Computed values

Sr<sub>2</sub>Ca<sub>4</sub>TeSe<sub>5</sub> (C2) by r2SCAN+D3(BJ) (remark: doubtful: it includes the strain energy of another functional's geometry) => E<sub>mix</sub> (ref. SrCa<sub>2</sub>Te<sub>3</sub> and SrCa<sub>2</sub>Se<sub>3</sub>, both Immm) 13.80 meV per atom